Simulation summary

| formula | symmetry | theory | result |
|---|---|---|---|
| AlY16Si11 | P-4, #81 | r2SCAN | bulk modulus B 71 GPa |
| Hf2NiS4 | P-3m1, #164 | HSE06 with spin-orbit coupling | calculated electronic band gap 0.26 eV |